compound; space group; system; theory; result
Ag4In5 (100); C2/m, monoclinic; 5.0 Å thick film; GGA-PBEsol; work function Φ 4.11 eV
WSiC2 (11-20); R3m, rhombohedral; 9.3 Å thick film; GGA-PBEsol; surface formation energy 2.19 J/m²
Ag3In (100); I4/mmm, tetragonal; 8.3 Å thick film; HSE06 hybrid DFT; calculated E_gap 0.00 eV
Rb2MgZnF6; P4/mmm; Ga substituting for Zn, 1 in 4; GGA-PBEsol; "calculated largest eigenvalue gap in the neighborhood of the Fermi level 3.580 eV; calculated ε(lowest unoccupied) − ε(highest occupied) 0.143 eV"